chlorinated m-HfO2(-111) with 2.3 on-top Cl and 6.9 bridge-site Cl per nm², recoil ejection of O from the surface, recoil of an O lying 2.20 Å below the topmost atom (3 O-Hf bonds to the surface) at 50° to the outward normal, random open azimuth, 1.31 nm² supercell at 0 K; r²SCAN molecular dynamics (remark: not checked against measurements; may be off, as the trajectory didn't conserve energy well; it probably has to squeeze past another atom); energy threshold for recoil-induced ejection (E_thr) 13.5 eV; threshold recoil energy normalized to the frozen-atom removal energy 1.46
MoBr4 adsorbed on Si-terminated tetragonal MoSi2(112) precovered with 6.5 CH3 per nm², 1.24 nm² cell; rev-vdW-DF2 (remark: this method missed its lab check on clean surfaces; the surface itself rearranges; the layer rearranges into a higher form than its reference, and a lower one may exist; an adsorbed state may be short-lived; it may split as it lands; the layer has a lower arrangement that the search missed; may include a further rebuilding of the surface; it binds differently on the clean surface); adsorption energy penalty vs. the clean surface (positive = weaker binding) 2.87 eV
short-circuited Rh(111)/Hf0.5Zr0.5O2(111)/Rh(111) capacitor with the film in the ferroelectric Pca2_1 phase, 6 cation planes thick, ordered alloy, fcc Rh strained to fit the film, abrupt single-domain model, polarization counted from cubic fluorite, with 1 O removed for each outermost cation at its top interface, polarized away from the top interface; PBEsol with a finer k-mesh on r²SCAN+rVV10 geometries (remark: not checked against measurements; includes any change in the interface's reconstruction); uncorrected oxygen removal energy at the stoichiometric interface with respect to O2 at 0 K 3.34 eV per O removed
α-cristobalite SiO2(101) with 2.4 OSiMe3 and 2.4 OH per nm², reaction O-H* + WF6 → O-WF5* + HF (first ligand exchange), 1.63 nm² cell; r²SCAN+rVV10; zero-point energy correction to the activation barrier from the adsorbed state -0.06 eV; ZPE correction to the TS energy (relative to separated reactants) -0.04 eV; ΔE_ZPE for reactant adsorption before reaction 0.02 eV; zero-point vibrational energy (ZPVE) correction to the energy of reaction, from separated reactants to separated products -0.07 eV
reaction HfCp2Cl2* + H* → HfCpCl2* + CpH* on Si-terminated HfSi(210) (axes b < c < a); r²SCAN+rVV10//rev-vdW-DF2 (remark: the same calculation in rev-vdW-DF2 missed its lab check; the path may rise further; a lower path, on which other bonds change too, may exist; only an estimate, as no saddle converged); activation energy relative to the separately adsorbed reactants 1.57 eV
HCl* → Cl* + H* on Si-terminated NbSi2(10-12) with 5.2 Cl/nm² preadsorbed, A = 1.53 nm²; rev-vdW-DF2 (remark: this method missed its lab check on clean surfaces' barriers); forward activation barrier from the adsorbed reactant 0.30 eV; reverse reaction barrier with respect to separately adsorbed products 1.32 eV
perovskite (BaZrO3)_8 cell with Zn occupying 1 and Ta occupying 2 of the Zr positions, most stable ordering found, relaxed to zero stress, space group P4/m, pc axes ordered a ≤ b ≤ c, single domain at 0 K, clamped lattice; DFT (PBEsol) (remark: not checked against measurements); large-signal εr (E ∥ c, ±1 MV/cm) 64.1; induced polarization ΔPc (E ∥ c, 1 MV/cm) 5.58 μC/cm2; volumetric capacitive energy density at 1 MV cm⁻¹ along c 2.73 J/cm³
MoP (space group P-6m2), cleavage on the (10-11) plane, WC prototype, cleavage through the 1.75 Å interlayer gap, complementary Mo and P terminations; r2SCAN meta-GGA (remark: r2SCAN probably overstates the clean faces' magnetism); energy per unit area to pull the two half-crystals rigidly apart by 0.15 Å 0.181 J/m²; energy per unit area to pull the two half-crystals rigidly apart by 0.3 Å 0.603 J/m²; energy per unit area to pull the two half-crystals rigidly apart by 0.45 Å 1.132 J/m²; energy per unit area to pull the two half-crystals rigidly apart by 0.5 Å 1.316 J/m²; energy per unit area to pull the two half-crystals rigidly apart by 0.6 Å 1.682 J/m²; energy per unit area to pull the two half-crystals rigidly apart by 0.8 Å 2.363 J/m²
amorphous oxide of In and Ga in the atomic ratio 1:5, Ga atom (bonded to 4 O at 1.81 to 1.84 Å), sample 6, generated by quenching, no defect introduced; r²SCAN with semicore states (remark: such values missed their lab check; a learned potential made the glass); NQCC C_Q for Ga-71 -7.5 MHz
solid (C5H4tBu)2WCl2, molecular crystal, space group P21, hypothetical packing copied from the Mo analogue; rev-vdW-DF2 (remark: this method missed its lab check on differences between like compounds; this functional's sublimation energies depend on the pseudopotentials); ΔE_sub (static, no vibrations) 146.1 kJ mol⁻¹; molar enthalpy of sublimation at T = 298 K 140.9 kJ mol⁻¹; E_coh (relative to isolated molecules at the in-crystal geometry) 167.5 kJ mol⁻¹; energy change upon gas-phase geometry optimization of a molecule extracted from the crystal -21.4 kJ mol⁻¹
amorphous In-Ga oxide (In:Ga = 1:1), O atom (bonded to 1 In and 2 Ga; 3.45 Å from the defect) at an O vacancy holding one H (charge -1; as H on metal; the missing O was bonded to 3 In and 1 Ga; nearest metals Ga at 1.7 Å, In at 2.0 Å, In at 2.4 Å, In at 2.7 Å and In at 2.9 Å); r2SCAN meta-GGA (remark: not checked against measurements; a learned potential made the glass; the structure isn't a minimum in HSE06; it may ionize in a larger cell; metals trap two of the electrons, and in HSE06 such forms are almost never as stable as charge +1; without the cell's charged background, about 0.2 eV higher per unit of positive charge; with the core hole its sign may differ); initial-state O 1s binding energy relative to the average for oxygen in the defect-free film -0.56 eV; initial-state O 1s core-level shift (CLS) from the same atom's binding energy in the pristine structure -0.15 eV
amorphous oxide of In and Zn in the atomic ratio 5:1, O atom (bonded to 2 In and 2 Zn; 2.67 Å from the defect) at interstitial H (charge -1; as H on metal; nearest metals In at 1.9 Å, In at 1.9 Å, In at 3.1 Å, In at 3.3 Å and Zn at 3.4 Å); LAK on r²SCAN geometries (remark: such values missed their lab check; a learned potential made the glass; usually not the lowest form at this charge); C_Q(¹⁷O) -2.21 MHz
amorphous oxide of Ga and Zn in the atomic ratio 1:2, O atom (bonded to 2 Ga and 2 Zn; 2.74 Å from the defect) at an O vacancy holding two H (charge +2; as one H on metal and a hydroxyl; the missing O was bonded to 2 Ga and 1 Zn; nearest metals Ga at 1.9 Å, Ga at 1.9 Å, Ga at 2.9 Å, Zn at 3.0 Å and Zn at 3.3 Å); LAK on r²SCAN geometries (remark: such values missed their lab check; a learned potential made the glass); C_Q(¹⁷O) 2.02 MHz
bare Ta(110) slab, C atom (in CO; bonded to O, and to 3 Ta of the surface) of the adsorbed product of the step W(CO)5* → W(CO)4* + CO* (earlier: W(CO)6 dissociates at its bond to CO), coverage = 0.81/nm2; RPBE ΔSCF on r²SCAN+rVV10 geometries (remark: its lab check passed, but had no case like this; the product may have lower forms); C 1s binding energy (referenced to the Fermi level, calibrated to one measured line) 283.86 eV
amorphous Al2O3 surface at a coverage of 7.2 OH per nm², F atom (bonded to Cl; one of 2 alike) of intact adsorbed ClF3, coverage = 0.90/nm2; HSE06 ΔSCF on r²SCAN+rVV10 geometries (remark: not checked against measurements; one small patch, and a learned potential made the glass; the surface is metastable, as it has a lower form; at best metastable, as a reacted form is lower; less sure, as electrons probably drifted into a level that the hole pulls down); core-level F 1s binding-energy shift relative to F bonded to Cl in gaseous ClF3, a mean over 2 such atoms -2.65 eV
a-InGaZnO (In:Ga:Zn = 3:2:1), In atom (bonded to 6 O; 3.97 Å from the defect) at an O vacancy holding one H (charge -1; as H on metal; the missing O was bonded to 1 In, 1 Ga and 1 Zn; nearest metals In at 1.9 Å, Ga at 2.0 Å, Zn at 2.4 Å, In at 2.5 Å and Ga at 3.0 Å); HSE06 on r²SCAN geometries (remark: such values missed their lab check, which had only other elements; a learned potential made the glass; it may ionize in a larger cell; metals trap two of the electrons, and in HSE06 such forms are almost never as stable as charge +1; includes a lasting rearrangement of the glass; the sign means little, as η is near 1); quadrupole coupling constant C_Q of ¹¹⁵In -219 MHz
antipolar o-Hf0.5Zr0.5O2 (Pbca) with 12.5% of cation sites occupied by Al and 6.25% by W, fully relaxed, single Hf13Zr13Al4W2O64 SQS; HSE06 on r²SCAN+rVV10 geometries (remark: not checked against measurements); ΔE relative to the polar Pca2_1 phase 42.6 meV per formula unit
clean Ge(001)-(2×1), reaction GeH3C4H9(g) → GeH2C4H9* + H* (dissociative adsorption) at neighbouring atoms of two dimers in one row (bare Ge and bare Ge), surface supercell of 2.56 nm²; r²SCAN+rVV10 (remark: not checked against measurements; a state with two lone dangling bonds may have a lower, spin-polarized form); reaction energy from separated reactants to product -1.76 eV
amorphous oxide of Ga and Zn in the atomic ratio 2:1, O atom (neighbours Ga at 1.89 Å (which has 5 O), Ga at 1.90 Å (4 O), Zn at 2.02 Å (4 O), Zn at 2.09 Å (4 O); 3.89 Å from the defect) at an O vacancy (charge +2; the missing O was bonded to 2 Ga and 2 Zn; nearest metals Ga at 2.1 Å, Ga at 2.3 Å, Zn at 2.4 Å, Zn at 2.7 Å and Ga at 3.6 Å); LAK on r²SCAN geometries (remark: such values missed their lab check; a learned potential made the glass; the sign means little, as η is near 1); C_Q(¹⁷O) 2.20 MHz; asymmetry parameter of the nuclear quadrupole interaction 0.83
adsorbate-free Co(0001) surface, ordered monolayer of the alcohol C18H38O (R-OH → RO* + ½ H2, R = octadecyl), molecules packed at 5.44 per nm², 2 to a cell; optB88-vdW on rev-vdW-DF2 geometries (remark: not checked against measurements); monolayer formation energy per molecule from the uncoated substrate and the vapor (negative values favorable) -2.77 eV
pseudomorphic Si0.5Ge0.5 on Si(001), Ge vacancy (charge -1; spin moment 1 μB; 7.8 Å into the Si0.5Ge0.5 from the interface; nearest its centre are Si at 1.9 Å, Si at 2.0 Å and Ge at 2.0 Å) in a stack; PBEsol on HSE06 geometries (remark: atoms' shifts narrowly missed their lab check; one small model of the interface); defect-induced Si 2p BE shift in the initial-state approximation (one atom, 1.9 Å from the defect center) 0.23 eV; defect-induced Si 2p BE shift in the initial-state approximation (one atom, 2.0 Å from the defect center) 0.20 eV; defect-induced Ge 2p BE shift in the initial-state approximation (one atom, 2.0 Å from the defect center) -0.51 eV; defect-induced Ge 2p BE shift in the initial-state approximation (one atom, 2.1 Å from the defect center) -0.54 eV; defect-induced Si 2p BE shift in the initial-state approximation (one atom, 3.5 Å from the defect center) 0.10 eV; defect-induced Ge 2p BE shift in the initial-state approximation (one atom, 3.5 Å from the defect center) -0.10 eV
gas-phase reaction TiCpCl3 → TiCl3 + Cp; a collision-limit estimate on ωB97M-V//PBE0-D3(BJ) (remark: not checked against measurements; unsure, as CCSD(T) disagrees); log10(k∞,max/s⁻¹) at 200 °C -12.0; log10(k∞,max/s⁻¹) at 300 °C -6.5; log10(k∞,max/s⁻¹) at 400 °C -2.6
bare cubic TaN(100), distorted, O atom (bonded to N, and to Ta of the surface) of intact adsorbed NO, coverage 0.65 per nm²; r²SCAN ΔSCF on r²SCAN+rVV10 geometries (remark: its lab check passed, but had no case like this; the thin slab distorts; the surface is metastable, as it has a lower form; the slab is probably too thin, so it may be 0.4 eV off; a bond of the surface opens); O 1s binding energy (referenced to the Fermi level, calibrated to one measured line) 531.91 eV
(0001) surface of β-Si3N4 bearing 6.0 OH and 6.0 NH per square nanometer, band of the antisymmetric C-H stretch of CH3 bonded to Si (6 modes per cell) at the reacting site after the step O-H* + SiMe3(NMe2) → O-SiMe3* + HNMe2, simulation cell of 1.5 nm²; DFT (PBEsol) (remark: not checked against measurements; the product may have lower forms); infrared intensity per cell for polarization perpendicular to the surface 5.8 km/mol